Computed values

rhombohedral thallium nickel manganese chloride Tl3Ni2MnCl9 (R-3m) / r²SCAN+U+rVV10 / volumetric mass density: 5.16 g cm⁻³ / decomposition energy (negative if stable): 18 meV/atom
hexagonal LiRh6SiP3 (P-6m2) / DFT-r2SCAN / incompressibility: 214 GPa
hexagonal strontium platinum arsenide SrPtAs (P6_3/mmc) / DFT-r2SCAN / incompressibility: 81 GPa
rhombohedral Zr2CBr2 (R-3m) / r²SCAN+rVV10 / mean atomic volume: 20.1 Å3/atom